When hexagonal Y5Pb3 in P63/mcm, hexagonal is calculated with HSE06, the volume per atom is 29.3 Å3/atom. When SrHI3O9 in P21/c is calculated with SCAN, the volume per atom is 14.7 Å3/atom.